PBE run on Sn2C3Si3 [P3m1] finished: K_0 = 110 GPa
PET-OMat-S (machine-learned potential) run on W3MoO12 [P4/mmm] finished: K_0 = 213 GPa
PBEsol run on Ga3PAsSb [P3m1] finished: K_0 = 65 GPa
PET-OMat-S (machine-learned potential) run on Au3Ag3Sb2 [P-6m2] finished: K_0 = 86 GPa
PBEsol run on Cu2GaAlO4 [P-3m1] finished: K_0 = 175 GPa
r2SCAN run on face-centered cubic Cu finished: K_0 = 162 GPa; vs observed: bulk modulus 131 GPa
r2SCAN run on Ta [Im-3m] finished: K_0 = 203 GPa; vs observed: bulk modulus 192 GPa (bcc, single crystal, 300 K, adiabatic)
PBE run on CdHgS2 [P-4m2], on the lattice of CdHgSe2 finished: K_0 = 26 GPa
PBEsol run on NaBiTi2O6 [P4/mmm] finished: K_0 = 190 GPa
PBEsol run on hcp Ag [P63/mmc] finished: K_0 = 117 GPa; vs observed: Ag (Fm-3m): bulk modulus 105 GPa
LDA run on Be2BiI [P3m1] finished: K_0 = 29 GPa
PET-OMAD-S (machine-learned potential) run on Li2VNbO6 [R3] finished: K_0 = 107 GPa
PBE run on AlBPSb [R3m] finished: K_0 = 85 GPa
EDIP (force field) run on hexagonal diamond Si [P63/mmc] finished: K_0 = 100 GPa; vs observed: Si (diamond, Fd-3m): bulk modulus 97.9 GPa (isothermal)
PBEsol run on Al3AsSb2 [P3m1] finished: K_0 = 58 GPa
PBEsol run on Li3Cd [Fm-3m] finished: K_0 = 25 GPa
LDA run on HfSSe [P21/m] finished: K_0 = 45 GPa
MACE-MPA-0 (machine-learned potential) run on TiSi5N8 [I-4] finished: K_0 = 227 GPa
PBEsol run on Al2GaN3 [I4/mmm] finished: K_0 = 253 GPa
PET-OMat-S (machine-learned potential) run on GaAl2Sb2As [P3m1] finished: K_0 = 50 GPa
PBE run on InSc2N3 [Immm] finished: K_0 = 184 GPa
PBE run on NaAgCl2 [P4/mmm] finished: K_0 = 33 GPa
PET-OMat-S (machine-learned potential) run on Mg5Zn3SSe7 [R3m] finished: K_0 = 49 GPa
MACE-MPA-0 (machine-learned potential) run on Na2TaNbO6 [R3] finished: K_0 = 75 GPa